Task: estimate the r²SCAN result for strontium zinc cadmium fluoride (SrZnCdF6) (No. 149) (+2% biaxial strain parallel to (0001)).
Answer: εs 8.5